harmonic transition-state theory on optB88-vdW//rev-vdW-DF2 run on the reaction Ir(MeCp)* + O* → Ir(cyclo[C(CH2)CHCHCHCH])* + OH* on Ir(100) (remark: the same calculation in rev-vdW-DF2 missed its lab check on barriers; an adsorbate's ring lies on the surface, and has nearly left its metal) finished: log10 kb (s⁻¹ per site, unit coverages) at 300 °C = 1.7
r²SCAN with a full core hole run on amorphous In-Ga-Zn-O (In:Ga:Zn = 3:1:2), O atom (neighbours In at 2.09 Å (which has 5 O), In at 2.10 Å (5 O), In at 2.15 Å (5 O)), sample 6, generated by quenching, no defect introduced, smeared by 1 eV, energy axis anchored to the peak position measured for ZnO (remark: such values missed their lab check; a learned potential made the glass) finished: leading-edge position of the O K-edge XAS at σ_abs = 0.25 Mb = 531.24 eV, normalized first moment of the O K-edge XAS spectrum over 528–548 eV = 538.11 eV, location of the 1st of 5 maxima in the O K-edge absorption cross-section = 532.7 eV, energy of the 2nd of 5 peaks in the O K-edge XANES = 535.5 eV, energy position of peak 3 of 5 in the O K-edge absorption spectrum = 538.4 eV, photon energy of the 4th of 5 absorption maxima at the oxygen K edge = 542.2 eV
r2SCAN run on amorphous Ga-Zn oxide (Ga:Zn = 1:1), O atom (bonded to 2 Ga and 1 Zn; 2.95 Å from the defect) at an O vacancy holding two H (charge 0; as two H on metals; the missing O was bonded to 1 Ga and 2 Zn; nearest metals Ga at 1.8 Å, Zn at 2.0 Å, Zn at 2.1 Å, Zn at 2.8 Å and Zn at 3.7 Å) (remark: such values missed their lab check; a learned potential made the glass; the sign means little, as η is near 1) finished: NQCC C_Q for ¹⁷O = 5.19 MHz, EFG tensor asymmetry = 0.91
HSE06-D3(BJ)//r²SCAN+rVV10 run on Si0.5Ge0.5(100)-(2×1), with one H on each dimer atom, etch step (*Si)SiH3 → *SiH + SiH2(g) (SiH2 leaving; once the site has reacted with 2 H2), at the Si that starts bonded to H at 1.48, H at 1.48, H at 1.49 and Si at 2.35 Å, whose 1.48 Å bond breaks, whose 2.35 Å bond breaks, 1.22 nm² cell (remark: its k-points omit Γ, so the gap may be too wide; one random arrangement of the alloy; the saddle covers only part of the step) finished: theoretical gap between the highest occupied and lowest unoccupied levels of the thin slab at the TS, including surface states = 2.21 eV
HSE06 run on 4H-silicon carbide, defect pair of a chlorine-on-carbon substitution and an arsenic-on-silicon substitution (Cl_C–As_Si), ground-state structure at each charge state q (remark: not checked against measurements) finished: E_f(strained) − E_f(unstrained) for q = +2 at EF = E_VBM, hydrostatic ΔV/V0 = -1.5% = 324 meV, E_f(strained) − E_f(unstrained) for q = +2 at EF = E_VBM, hydrostatic ΔV/V0 = +1.5% = -319 meV, change in defect formation energy at -2% biaxial strain in the (001) plane for charge state +2, with the Fermi level at the VBM = 953 meV, change in defect formation energy at +2% biaxial strain in the (001) plane for charge state +2, with the Fermi level at the VBM = -630 meV, E_form(ε = -1%) − E_form(ε = 0), uniaxial σ ∥ [100], q = +2, EF = EV, lowest-energy orientation = 272 meV, E_form(ε = +1%) − E_form(ε = 0), uniaxial σ ∥ [100], q = +2, EF = EV, lowest-energy orientation = -101 meV
transition-state theory on r²SCAN+rVV10 run on GaAs (001) (clean, c(4x4) alpha phase), reaction GaCl3(g) → GaCl2* + Cl* (dissociative adsorption; GaCl2 goes to the As atom and Cl to the Ga atom) at the two atoms of one dimer (bare Ga and bare As), middle dimer in its block, cell area 1.28 nm² (remark: this method missed its lab check on barriers) finished: log10 of the rate constant in s⁻¹ from the adsorbed state at 400 °C = 9.5, log10 of the rate constant in s⁻¹ from the adsorbed state at 550 °C = 10.1, log10 of the rate constant in s⁻¹ from the adsorbed state at 700 °C = 10.5
r2SCAN run on hexagonal lanthanum oxide, defect pair of a missing oxygen atom and an yttrium-on-lanthanum substitution (v_O–Y_La), charge 0, on the O site with 6 La at 2.73 Å, atom: O with 5 La at 2.68 to 2.75 Å and 1 Y at 2.80 Å, 2.8 Å from the defect (remark: leaves out electrons in basins with no nucleus) finished: ground-state Bader charge of O = -1.45 e, Bader charge difference Δq of O (defective minus pristine crystal) = -0.01 e
PBEsol on r²SCAN geometries run on zirconium disilicide (Cmcm), beryllium-on-zirconium substitution (Be_Zr), chemical potentials bounded by the elemental phases or spontaneous vacancy formation, competing compounds not considered (remark: not checked against measurements) finished: heat of solution of bulk beryllium at the Zr-rich limit = 4.33 eV, heat of solution of bulk beryllium at the Si-rich limit = 2.05 eV
PBEsol run on 2H-WSe2 (P63/mmc), N on Se's site next to a vacancy of Se, 2H polytype, at the measured lattice, charge +1, C3v symmetry, local vibrational mode: the 2nd highest of 2 finished: harm. freq. = 458 1/cm
DD-PBE0 on HSE06 geometries run on HZO (Pc), defect pair of a nitrogen-on-oxygen substitution and a gallium-on-hafnium substitution (N_O–Ga_Hf), polar orthorhombic phase, Hf and Zr in alternate (001) planes, charge +3, spin 1/2, on the O site with 1 Hf and 2 Zr at a mean 2.11 Å, about C1 symmetry, nucleus: Zr with 7 O at 2.03 to 2.36 Å, 3.31 Å from the atom with the most spin finished: quadrupole interaction constant eQV_zz/h for zirconium-91 = -51.0 MHz, Voronoi spin population of the atom = 0.011 electrons
r2SCAN run on Mg substituting for Al at the Σ3 (112)[1-10] symmetric tilt grain boundary in RhAl with the CsCl structure, solute on the Al site 1.3 Å away from the interface plane, boundary area of 0.87 nm² per solute atom (remark: not checked against measurements) finished: energy change on moving the solute from a substitutional site in bulk RhAl to the segregation site = 0.13 eV
rev-vdW-DF2 run on amorphous SiO2 surface with 4.1 OH groups per nm², band of the C-C stretch of CH3 bonded to C (mixed with the N-C stretch of CH3 bonded to N; the higher in wavenumber of 2 such; 2 modes per cell) at the reacting site before the step O-H* + (O)2Hf(NEtMe)2* → (O)3Hf(NEtMe)* + HNEtMe (earlier: Hf(NEtMe)4 binds at O-H and loses NEtMe as HNEtMe, then the grafted group loses NEtMe as HNEtMe to another O-H), 1.5 nm² supercell (remark: not checked against measurements; one small patch, and a learned potential made the glass) finished: IIR per cell (E ⊥ surface) = 14 km/mol
ωB97X-D3(BJ) run on gaseous Sn(N(CH3)2)Cl finished: electric dipole magnitude = 3.22 D
HSE06 on r²SCAN geometries run on heavily doped CdTe (F-43m) with 3.12% substitution of Te by Br ([Br] = 4.5×10²⁰ cm⁻³), without spin-orbit coupling, r2SCAN+rVV10 cell size and shape kept as before doping, periodically spaced neutral dopants (remark: not checked against measurements) finished: root-mean-square matrix element for electron scattering by dopants, multiplied by the cell volume, at wavevector transfer 0.48 Å⁻¹ and 1.21 eV from the band edge = 96 eV Å³
r²SCAN+rVV10 run on interstitial H near the interface of amorphous Al2O3 on SnO(001), in SnO, 0.2 Å from interface 1, +1 charge state attached to 1 O, -1 charge state attached to 1 Sn (remark: one site in one model; shallow levels aren't counted) finished: stable charge state across the SnO band gap = 1 e
binary-encounter-Bethe (BEB) theory on Hartree-Fock orbitals with an ωB97M-V threshold run on gaseous Sb(SMe)3, name: tris(methanethiolato)antimony (remark: not checked against measurements) finished: electron-impact ionization rate constant (Maxwellian EEDF, Te = 2 eV) = 1.1e-15 m³/s, electron-impact ionization rate constant (Maxwellian EEDF, Te = 3 eV) = 7.6e-15 m³/s, electron-impact ionization rate constant (Maxwellian EEDF, Te = 5 eV) = 4.3e-14 m³/s, electron-impact ionization rate constant (Maxwellian EEDF, Te = 10 eV) = 1.9e-13 m³/s
HSE06 on r²SCAN geometries run on amorphous indium-zinc oxide (1:5 In:Zn), O atom (bonded to 1 In and 3 Zn; 3.15 Å from the defect) at interstitial H (charge -1; as a hydroxyl; nearest metals Zn at 2.3 Å, Zn at 2.5 Å, Zn at 2.5 Å, Zn at 2.5 Å and In at 2.8 Å) (remark: such values missed their lab check; a learned potential made the glass; it may ionize in a larger cell; metals trap two of the electrons, and in HSE06 such forms are almost never as stable as charge +1; includes a lasting rearrangement of the glass) finished: NQCC C_Q for ¹⁷O = 1.36 MHz
r²SCAN+rVV10 run on clean Ge(111)-(2×2) with adatoms, reaction SiCl4(g) → SiCl3* + Cl* (dissociative adsorption; SiCl3 goes to the Ge rest atom and Cl to the Ge adatom) at an adatom and the nearest rest atom (bare Ge and bare Ge), surface cell area 1.66 nm² finished: transition-state interatomic distance of the Si–Ge bond made in the reaction = 2.55 Å, transition-state interatomic distance of the Cl–Ge bond made in the reaction = 3.37 Å, transition-state interatomic distance of the Si–Cl bond broken in the reaction = 2.18 Å, lower bound on ν‡ (imaginary mode, absolute value) = 46 1/cm
r²SCAN ΔSCF on r²SCAN+rVV10 geometries run on bare Cu2O(111), surface Cu atom (bonded to O; 1.0 Å below the adsorbate-free surface's top heavy atom; one of 3 alike) beside reacted SiH2(NHtBu)2 (split into C8H21N2Si (on Cu and O) and OH (with O from the slab, with no bond to the surface)), coverage 0.81 per nm² (remark: its lab check passed, but had no case like this; another termination may be more stable; the surface is metastable, as it has a lower form; includes a rearrangement of the slab; other products may be lower; less sure for a transition metal in a compound) finished: Cu 2p3/2 binding energy shift relative to the substrate peak = 0.14 eV, Cu 2p3/2 BE shift from the substrate line (initial-state part only) = 0.16 eV, ΔBE_final(Cu 2p3/2) vs. substrate peak = -0.02 eV
r2SCAN run on amorphous gallium-zinc oxide (2:1 Ga:Zn), Zn atom (bonded to 4 O; 3.34 Å from the defect) at interstitial H (charge -1; as H on metal; nearest metals Zn at 1.6 Å, Ga at 1.8 Å, Ga at 2.9 Å, Zn at 3.1 Å and Zn at 3.2 Å) (remark: not checked against measurements; a learned potential made the glass; usually not the lowest form at this charge; without the cell's charged background, about 0.2 eV higher per unit of positive charge; with the core hole its sign may differ) finished: initial-state Zn 1s core-level binding energy shift relative to the Zn average in the defect-free film = -0.38 eV, Zn 1s binding energy shift in the initial-state approximation, relative to the same atom without the defect = -0.05 eV
r2SCAN run on wurtzite gallium nitride (P63mc), defect pair of a missing gallium atom and an aluminum-on-gallium substitution (v_Ga–Al_Ga), charge -1, C1 symmetry, local vibrational mode: the 3rd highest of 5, in a phonon gap (remark: its lab check passed, but had no case like this) finished: harm. freq. = 400 1/cm, ω_harm (¹⁴N → ¹⁵N at a nearby N site) = 397 1/cm
RPBE on r²SCAN geometries run on MoSi2 (I4/mmm), Sc migration by the vacancy mechanism, on Mo's site, paired with a vacancy of Mo (remark: the same calculation in r2SCAN missed its lab check; may not be converged with the cell's size; an upper bound) finished: Q at fixed vacancy concentration = 5.62 eV
HSE06 run on rutile TiO2 (P42/mnm), Tc on Ti's site, charge 0, spin 3/2, about D2h symmetry finished: total spin population on the O atoms = 0.51 electrons, total spin population on the Tc atoms = 2.34 electrons, total spin population on the Ti atoms = 0.15 electrons
HSE06 on r²SCAN geometries run on amorphous gallium-zinc oxide (5:1 Ga:Zn), Ga atom (bonded to 4 O at 1.84 Å), pristine structure from quench run 5 (remark: such values missed their lab check; a learned potential made the glass) finished: quadrupole interaction constant C_Q of the ⁷¹Ga nucleus = -20.1 MHz
binary-encounter-Bethe (BEB) theory on Hartree-Fock orbitals with an ωB97M-V threshold run on gaseous V(NtBu)Cl3, name: (tert-butylimido)trichlorovanadium (remark: not checked against measurements; its ionization threshold is unsure) finished: total cross section for ionization by electron impact at 12 eV = 0.389 Å², total cross section for ionization by electron impact at 15 eV = 2.09 Å², total cross section for ionization by electron impact at 20 eV = 7.38 Å², total cross section for ionization by electron impact at 30 eV = 15.1 Å², total cross section for ionization by electron impact at 50 eV = 21.8 Å², total cross section for ionization by electron impact at 70 eV = 23.3 Å²
harmonic transition-state theory on optB88-vdW//rev-vdW-DF2 run on reaction HCl* → Cl* + H* on Si-terminated NiSi2(111) precovered with 9.5 Cl per nm², 1.15 nm² surface supercell (remark: the same calculation in rev-vdW-DF2 missed its lab check on clean surfaces' barriers; the surface itself rearranges; the layer rearranges into a higher form than its reference, and a lower one may exist) finished: log10(k1/s⁻¹), forward step, T = 200 °C = -1.5, log10(k1/s⁻¹), forward step, T = 300 °C = 0.8, log10(k1/s⁻¹), forward step, T = 400 °C = 2.4, log10 kb (s⁻¹ per site, unit coverages) at 300 °C = 1.7, log10(sr) at 300 °C, with sr the reactive sticking coefficient without blocking by the layer = -11.3
r²SCAN+rVV10 run on 5-atom Ta cluster on β-Si3N4(10-10) with 4.5 NH2 and 4.5 NH per nm² (remark: this method missed its lab check; reactions weren't searched for, so a lower one may exist) finished: energy difference E(surface bonds broken) − E(lowest intact form) = -1.45 eV
HSE06 on r²SCAN+rVV10 geometries run on one-layer CuLaP2S6 sheet adopting the CuInP2S6 structure, dipole-down state, relaxation started from a polar geometry (remark: not checked against measurements; another form is lower than the polar one) finished: 2D electric polarization along the upward surface normal = -0.410 pC/m, V(top vacuum) − V(bottom vacuum) = -0.046 V
HSE06 on r²SCAN geometries run on amorphous In-Ga-Zn oxide (In:Ga:Zn = 2:3:1), Ga atom (bonded to 4 O; 3.96 Å from the defect) at an O vacancy holding one H (charge -1; as H on metal; the missing O was bonded to 3 In and 1 Ga; nearest metals Ga at 2.0 Å, In at 2.3 Å, In at 2.3 Å, In at 2.4 Å and Ga at 2.8 Å) (remark: such values missed their lab check; a learned potential made the glass; it may ionize in a larger cell; metals trap two of the electrons, and in HSE06 such forms are almost never as stable as charge +1; includes a lasting rearrangement of the glass) finished: quadrupole interaction constant C_Q of the ⁷¹Ga nucleus = 19.3 MHz
RPBE ΔSCF on r²SCAN+rVV10 geometries run on bare, distorted (100) surface of cubic TaN, Cl atom (bonded to Si) of intact adsorbed SiCl4, adsorbed at a surface density of 0.65 × 10¹⁴ per cm² (remark: not checked against measurements; the thin slab distorts; the surface is metastable, as it has a lower form; partly dissociated, with a bond stretched by over 18%; the slab is probably too thin, so it may be 0.4 eV off; at best metastable, as a reacted form is lower) finished: ΔBE(Cl 2p3/2) vs. Cl bonded to Si in SiCl4(g) (adsorbate-free surface work function Φ added) = -3.70 eV
optB88-vdW on rev-vdW-DF2 geometries run on bare tetragonal SrTiO3(001), TiO2-ended, ordered monolayer of the carboxylic acid C13H26O2 (R-COOH → RCOO* + H*, R = dodecyl, H* on a surface anion) (remark: this kind of calculation missed its lab check) finished: more stable of the coverages 3.3 and 4.95 by energy per molecule = 3.30 molecules/nm²
rev-vdW-DF2 run on Ag-substituted TiSi(210) (one Si replaced in the terminating Si/Ti plane), b shortest, a longest axis (b < c < a) (remark: this method missed its lab check on pure metals) finished: substitutional formation energy E_form (Ag supplied by solid silver, Si removed to solid silicon) = 2.07 eV, segregation energy relative to the equivalent site 5.0 Å below the surface (negative if this site is favored) = -0.36 eV